Simulation summary

compound  space group  case  theory  result
WMoO6  P21/m  +1% biaxial strain in the (001) plane  rev-vdW-DF2  longest W–X distance (X = first-shell neighbor) 2.076 Å; out-of-plane strain normal to (001) -1.492 %
TaWMo₂Se₈  Pmm2, No. 25  +2% biaxial strain in the (010) plane  PBE+D3(BJ)  longest W–X distance (X = first-shell neighbor) 2.554 Å; out-of-plane strain normal to (010) -0.695 %
TiW₆  Fmmm, No. 69  -1.2% biaxial strain in the (001) plane  PBEsol  longest W–X distance (X = first-shell neighbor) 2.744 Å; out-of-plane strain normal to (001) 1.064 %
WGeSi  Cmcm, No. 63  -  LDA  longest W–X distance (X = first-shell neighbor) 2.708 Å
Ta₂WMo₂  Fmmm, No. 69  -  PBEsol  longest W–X distance (X = first-shell neighbor) 2.781 Å
HfW2TiO8  Pm  -3% uniaxial strain along [010]  PBEsol  longest W–X distance (X = first-shell neighbor) 2.069 Å; ⟨ε⊥⟩ 0.918 %
WTiO4  Pmmm  +3% biaxial strain in the (100) plane  r2SCAN  longest W–X distance (X = first-shell neighbor) 2.055 Å; out-of-plane strain normal to (100) -2.412 %
Ti₂WGe₆  C222, No. 21  +3% biaxial strain in the (001) plane  r2SCAN  longest W–X distance (X = first-shell neighbor) 2.925 Å; out-of-plane strain normal to (001) -1.057 %
W₄SSe₆Te  Cm, No. 8  -1.5% biaxial strain in the (100) plane  r2SCAN+D3(BJ)  longest W–X distance (X = first-shell neighbor) 2.699 Å; out-of-plane strain normal to (100) 0.676 %
W₃MoSe₈  Imm2, No. 44  -0.8% biaxial strain in the (010) plane  PBE+D3(BJ)  longest W–X distance (X = first-shell neighbor) 2.532 Å; out-of-plane strain normal to (010) 0.322 %
WMo3O12  Pm  -2.4% uniaxial strain along [100]  rev-vdW-DF2  longest W–X distance (X = first-shell neighbor) 1.960 Å; ⟨ε⊥⟩ 0.870 %
WMo₃Se₂Te₆  Cm, No. 8  -0.5% uniaxial strain along [010]  rev-vdW-DF2  longest W–X distance (X = first-shell neighbor) 2.732 Å; ⟨ε⊥⟩ 0.104 %